DFT results

According to HSE, F on O's site next to a vacancy of O in alpha-quartz SiO2 in P3221 (charge 0, spin 1/2, about C1 symmetry, nucleus: Si with 3 O at 1.62 to 1.63 Å and 1 Si at 2.40 Å, 2.4 Å from the atom with the most spin) has a ∫(ρ↑ − ρ↓) dV over the atom's Voronoi cell of 0.109 electrons, a local s-channel spin population (PAW-sphere projection) of 0.026 electrons, a PAW-sphere p spin population of the atom of 0.030 electrons and an atomic d spin population ρd (PAW sphere) of 0.005 electrons.

At the DD-PBE0 on HSE06 geometries level, a vacancy of Si next to interstitial H in diamond cubic Si in Fd-3m (charge 0, spin 1/2, about Cs symmetry, nucleus: Si with 3 Si at 2.34 Å, with the most spin) shows a ∫(ρ↑ − ρ↓) dV over the atom's Voronoi cell of 0.474 electrons.

According to HSE, Al on Hf's site next to a vacancy of O in monoclinic HfO2 in P21/c (charge +2, spin 1/2, on the O site with 3 Hf at a mean 2.08 Å, about C1 symmetry, nucleus: Hf with 7 O at 2.03 to 2.25 Å, 4.69 Å from the atom with the most spin) has a ∫(ρ↑ − ρ↓) dV over the atom's Voronoi cell of 0.002 electrons and an atomic d spin population ρd (PAW sphere) of 0.001 electrons.

At the HSE level, a vacancy–P defect pair (Va_Si–P_Si) in zinc blende SiGe in F4̄3m (an ordered alloy, charge 0, spin 1/2, about C1 symmetry, nucleus: Ge with 3 Si at 2.42 to 2.50 Å, 3.64 Å from the atom with the most spin) (remark: the ground state is unsure) shows a ∫(ρ↑ − ρ↓) dV over the atom's Voronoi cell of 0.062 electrons, a local s-channel spin population (PAW-sphere projection) of 0.010 electrons, a PAW-sphere p spin population of the atom of 0.025 electrons and an atomic d spin population ρd (PAW sphere) of 0.001 electrons.

According to DD-PBE0 on HSE06 geometries, a vacancy–B defect pair (Va_Ga–B_Ga) in gallium nitride (charge -2, spin 1/2, about C1 symmetry, nucleus: Ga with 4 N at 1.93 to 2.00 Å, 2.0 Å from the atom with the most spin) has a ∫(ρ↑ − ρ↓) dV over the atom's Voronoi cell of -0.004 electrons.

According to PBEsol on HSE06 geometries, interstitial Ni (Niᵢ) in 4H-silicon carbide (4H polytype, charge +1, spin 1/2, about Cs symmetry, nucleus: Si with 4 C at 1.85 to 2.06 Å and 1 Ni at 2.22 Å, 2.22 Å from the atom with the most spin, mean of 2 alike) has a ∫(ρ↑ − ρ↓) dV over the atom's Voronoi cell of 0.009 electrons.

According to PBEsol on HSE06 geometries, Ga on Si's site in beta-Si3N4 in P63/m (charge 0, spin 1/2, about Cs symmetry, nucleus: Si with 4 N at 1.69 to 1.75 Å, 4.45 Å from the atom with the most spin, mean of 2 alike) has a ∫(ρ↑ − ρ↓) dV over the atom's Voronoi cell of -0.001 electrons.

At the HSE level, a Cr substitutional on Ga (Cr_Ga) in IGZO in P2/m (Ga and Zn ordered in rows, charge 0, spin 3/2, about Cs symmetry, nucleus: In with 6 O at 2.15 to 2.21 Å, 3.63 Å from the atom with the most spin, mean of 2 alike) shows a ∫(ρ↑ − ρ↓) dV over the atom's Voronoi cell of 0.002 electrons, a local s-channel spin population (PAW-sphere projection) of 0.002 electrons and a PAW-sphere p spin population of the atom of 0.001 electrons.

According to HSE, a vacant Zr site (Va_Zr) in zirconium silicate in I4₁/amd (charge -3, spin 1/2, about Cs symmetry, nucleus: Si with 4 O at 1.60 to 1.69 Å, 1.69 Å from the atom with the most spin) (remark: this charge is never the stable one; the state is in doubt) has a ∫(ρ↑ − ρ↓) dV over the atom's Voronoi cell of -0.005 electrons, a local s-channel spin population (PAW-sphere projection) of -0.004 electrons, a PAW-sphere p spin population of the atom of -0.009 electrons and an atomic d spin population ρd (PAW sphere) of 0.002 electrons.

At the r2SCAN on HSE06 geometries level, a vacancy–vacancy defect pair (Va_P–Va_Ga) in gallium phosphide (charge -1, spin 1/2, about Cs symmetry, nucleus: P with 4 Ga at 2.33 to 2.38 Å, 2.33 Å from the atom with the most spin, mean of 2 alike) (remark: this charge is never the stable one) shows a ∫(ρ↑ − ρ↓) dV over the atom's Voronoi cell of 0.031 electrons.